1. CaPt2AlSi (space group P4/nmm, tetragonal), (100) surface plane, 4.1 Å thick layer: HSE12 (remark: doubtful) density of states N(E) averaged over approximately EF ± 0.2 eV 0.287 states/eV per atom